Calculated properties

## In5PAs4 (space group I-4)
DFT (PBEsol) results
lowest q = 0 optical phonon frequency ν_opt (minus sign if imaginary): 58.73 cm^-1
κ_l,avg (300 K): 22.95 W/(m·K)
κ_lat ⊥ c at room temperature: 22.86 W/(m·K)
c-axis phonon thermal conductivity κ_ph at room temperature: 23.15 W/(m·K)
average lattice thermal conductivity of the isotopically pure crystal at room temperature: 22.99 W/(m·K)
lab value: InAs0.8P0.2 (alloy, F-43m): thermal conductivity 0.15 W/(cm K) (polycrystal, 300 K, melt-grown)

## Cs2GeCl2I2 (space group I4/mmm)
DFT (PBEsol) results
lowest q = 0 optical phonon frequency ν_opt (minus sign if imaginary): -113.8 cm^-1

## Sr4Te3 (space group R-3m), -1% uniaxial strain along [11-20]
DFT (r2SCAN) results
lowest q = 0 optical phonon frequency ν_opt (minus sign if imaginary): 37.74 cm^-1

## Ta2TiW3 (space group Cmmm)
DFT (PBEsol) results
lowest q = 0 optical phonon frequency ν_opt (minus sign if imaginary): 50.27 cm^-1
electron-phonon interaction constant lambda: 0.649
electron MFP at room temperature: 6.075 nm